Calculated properties

Crystal & Symmetry & System & Theory & Remark & Result \\
\hline
Ca$_{2}$Zn$_{2}$Al & Immm, No. 71 & - & DFT-PBEsol & - & volume per atom 22.3 A^3/atom \\
HfPtSe2Te2 & Cm & - & DFT-r2SCAN & - & mean density of states in a window of roughly ±0.4 eV centred on E$_{F}$ 0.159 states/eV per atom \\
ordered Mg$_{0.5}$Zn$_{0.5}$Se$_{0.25}$Te$_{0.75}$ & P$\bar{4}$m2, No. 115 & in the unit cell of Cd$_{2}$Zn$_{2}$SeTe$_{3}$ & MACE-MPA-0 (machine-learned potential) & without LO-TO splitting & highest optical phonon frequency at Γ 268 1/cm \\
KTlPb$_{2}$Cl$_{6}$ & R3, No. 146 & (10$\bar{1}$0) biaxial strain, ε = +2% & DFT (LDA) & - & calculated E$_{g}$ 3.17 eV \\
TaNbMn & Imma & on the lattice of TaVMn & HSE12 & doubtful: it relaxed to a cell whose proportions differ from the given one's by over 8% & mean density of states in a window of roughly ±0.2 eV centred on E$_{F}$ 0.334 states/eV per atom \\
MgYGaGe$_{2}$ & P3m1, No. 156 & - & DFT-HSE06 & - & calculated E$_{g}$ 0.00 eV \\
HfZrO4 & Pmn21 & - & DFT-PBEsol & - & E$_{form}$ -3.47 eV/atom \\
In2Al5As5P2 & R3m & - & DFT-r2SCAN & - & E$_{form}$ -0.55 eV/atom \\
AlTlSb$_{2}$ & I$\bar{4}$2d, No. 122 & in the unit cell of AlTlBi$_{2}$ & DFT-PBEsol & without LO-TO splitting & highest optical phonon frequency at Γ 264 1/cm \\
HgSiF$_{6}$ & R$\bar{3}$, No. 148 & - & DFT (LDA) & doubtful: it includes the strain energy of another functional's geometry & E$_{form}$ -2.73 eV/atom \\
AgPt$_{2}$Zn & I$\bar{4}$m2, No. 119 & - & DFT-r2SCAN & - & basal-plane resistivity scaling figure of merit (ρ$_{0λ}$) 14.14 10⁻¹⁶ Ω m²; c-axis resistivity–mean free path product 8.098 10⁻¹⁶ Ω m² \\
In4Au4BiSb3 & P-43m & - & MACE-MPA-0 (machine-learned potential) & - & shear modulus (VRH average) 4.13 GPa; polycrystalline Young's modulus (Hill) 12.11 GPa; C$_{11}$ 82.61 GPa; C$_{12}$ 44.95 GPa; C$_{44}$ 0.33 GPa; Poisson's ratio from the Hill-averaged bulk and shear moduli 0.465 \\